Calculated properties

With r²SCAN, we obtain for BaZn(SO$_4$)$_2$ (P-3) a bulk modulus K of 46 GPa.

With r²SCAN, we obtain for cubic perovskite BaRuO3 (Pm-3m) a bulk modulus K of 176 GPa.

With r²SCAN, we obtain for copper hafnium sulfide (Cu$_4$HfS$_4$) (I-42m) a bulk modulus K of 80 GPa.

Calculations on indium rhodium oxide (In$_2$Rh$_3$O$_8$) (C2/m) with r²SCAN yield a bulk modulus K of 173 GPa.

Calculations on calcium silver gold nitride (Ca$_4$AgAuN$_2$) (Amm2) with r²SCAN yield a bulk modulus K of 60 GPa.

Calculations on KMo3Se3 (P63/m) with r²SCAN yield a bulk modulus K of 35 GPa.

Calculations on La$_2$Zn$_3$Ga$_4$Al intermetallic (P-4m2) with r²SCAN yield a bulk modulus K of 80 GPa.

Calculations on C26H39Cl2N2O4Y (C2) with r²SCAN+rVV10 yield a bulk modulus K of 12 GPa.